Simulation summary

[r2SCAN on r2SCAN+rVV10 geometries] freestanding (001)-oriented antipolar Pbca ZrO2 thin film with a thickness of 6 cation layers, indexed on a 10.1 × 5.3 × 5.1 Å cell, bare, doped with 2 Al for Zr and 1 O vacancy per 53 Å² cell, dopants in the middle layers (remark: not checked against measurements; the doped film is only metastable; includes a rearrangement of a face): Al incorporation energy with corundum as the source and monoclinic ZrO2 as the sink = 1.218 eV per Al, vacuum-level step change abs(ΔE_vac(doped) − ΔE_vac(undoped)) = 0.35 eV
[HSE06] H interstitial in amorphous In-Hf-O (In:Hf = 5:1), 155-atom sample no. 4, Fermi level at the conduction band minimum, against ½H2 (remark: a learned potential made the glass; not checked against measurements): minimum formation energy among the sites for charge +1 = -1.18 eV, energy of formation at the most favourable site (charge -1, only the hydride included at -1) = 0.76 eV
[r2SCAN on HSE06 geometries] rutile GeO2 [P42/mnm], As on Ge's site next to N on O's site, charge +1, spin 1/2, about Cs symmetry, nucleus: O with 1 As at 1.85 Å and 2 Ge at 1.94 Å, 2.43 Å from the atom with the most spin: oxygen-17 quadrupole coupling constant (QCC) = 8.29 MHz, local spin population from Voronoi analysis = 0.002 electrons
[r2SCAN+rVV10] bilayer of H-MoSeTe (Se-Mo-Te from the bottom) with its upper layer shifted 1/6 of the cell's long diagonal from AbA AbA stacking, sites lettered from the bottom, anions in capitals, AbA BcB is at 1/3 (remark: not checked against measurements): energy measured from that of the AbA BcB registry = 52.16 meV per unit cell, distance from the top atomic plane of the lower layer to the bottom atomic plane of the upper layer = 3.762 angstrom, electrostatic potential offset between vacuum plateaus (top minus bottom) = 1432.6 mV
[RPBE//rev-vdW-DF2] Al(CH3)3 adsorbed on the CH3-precovered (7.8 nm⁻²), Al/Ir-terminated IrAl(110) surface, 1.02 nm² cell (remark: the same calculation in rev-vdW-DF2 missed its lab check on clean surfaces; an adsorbed state may be short-lived; a bond is so stretched that an adsorbate may be little more than its pieces; it binds differently on the clean surface): change in adsorption energy relative to the clean surface (positive = weaker binding) = 0.96 eV
[transition-state theory on HSE06-D3(BJ)//r2SCAN+rVV10 with a ωB97M-V cluster correction] Ge(111):H (1 H per top Ge), etch step (*Ge)GeHF2 + HCl(g) → *GeH + GeHClF2(g) (HCl breaking the last Ge-Ge back bond), 1.25 nm² cell (remark: r2SCAN+rVV10 missed its lab check on barriers): log10 reaction rate (s⁻¹ per free site, from gas, 1 Torr, 25 °C) = -23.7, log10 reaction rate (s⁻¹ per free site, from gas, 1 Torr, 250 °C) = -12.2, log10 reaction rate (s⁻¹ per free site, from gas, 1 Torr, 600 °C) = -6.0, log10 k (k in s⁻¹, reaction from the adsorbed state, 25 °C) = -18.5, log10 k (k in s⁻¹, reaction from the adsorbed state, 250 °C) = -5.4, log10 k (k in s⁻¹, reaction from the adsorbed state, 600 °C) = 1.6
[r2SCAN] SiC [P63mc], S on C's site at the C core of the basal 90° Shockley partial, 4H polytype, Burgers vector 1/3⟨1-100⟩, line along ⟨11-20⟩, glide plane (0001), core structure: glide set, with the single-period reconstruction, one defect per 12.3 Å of line (remark: this method missed its lab check in Si; the clean core has a lower form, which was corrected for): defect–dislocation binding energy at midgap EF, q = +1 at the core and q = +2 in the bulk, positive for attraction = 1.80 eV, defect–dislocation interaction energy at defect charge q = +2, with attraction counted as positive = 0.90 eV, defect–dislocation interaction energy at defect charge q = +1, with attraction counted as positive = 2.61 eV, defect–dislocation interaction energy at defect charge q = 0, with attraction counted as positive = 3.51 eV
[r2SCAN] AlN, Re-for-Al substitution (Re_Al), net spin 2 μB at charge +2 and 1 μB at charge +1 (remark: such barriers missed their lab check, and real ones can be far lower): Marcus activation energy for electron capture by the defect in charge state +2 = 1.79 eV, classical hole trapping barrier from configuration-coordinate potential energy curves, defect charge +1 before capture = 0.60 eV, Marcus barrier for hole capture in charge state +1 = 0.51 eV